Simulation summary

| compound | symmetry | case | theory | remark | ²⁵Mg Fermi contact term a_iso [MHz] | anisotropic ²⁵Mg hyperfine coupling constant b (A∥ = a + 2b) [MHz] |
|---|---|---|---|---|---|---|
| anatase TiO2 | I41/amd | Mg on Ti's site next to interstitial H, charge 0, spin 1/2, about Cs symmetry, nucleus: Mg with 6 O at 2.04 to 2.18 Å, part of the defect, 2.18 Å from the atom with the most spin | DD-PBE0 on HSE06 geometries | this charge is never the stable one; the isotropic part lacks core polarization | 1.44 | -0.26 |
| hafnium zirconate (HfZrO4) | Pc, #7 | magnesium-titanium pair (Mg_Hf–Ti_Hf), polar orthorhombic phase, Hf and Zr in alternate (001) planes, charge -1, spin 1/2, about C1 symmetry, nucleus: Mg with 6 O at 2.08 to 2.34 Å, part of the defect, 2.1 Å from the atom with the most spin | r2SCAN on HSE06 geometries | this charge is never the stable one; the isotropic part lacks core polarization | 2.79 | -0.19 |
| magnesium monoxide (MgO) | Fm-3m, #225 | nickel at the magnesium position (Ni_Mg), charge -1, spin 1/2, about D2h symmetry, nucleus: Mg with 6 O at 2.05 to 2.11 Å, 4.2 Å from the atom with the most spin, mean of 2 alike | DD-PBE0 on HSE06 geometries | the isotropic part lacks core polarization | -1.49 | -0.16 |
| corundum (aluminum(III) oxide) | - | magnesium-magnesium pair (Mg_Al–Mg_Al), charge 0, spin 1, about Ci symmetry, nucleus: Mg with 6 O at 1.90 to 2.25 Å, part of the defect, 2.01 Å from the atom with the most spin, mean of 2 alike | DD-PBE0 on HSE06 geometries | the isotropic part lacks core polarization | 2.33 | 0.24 |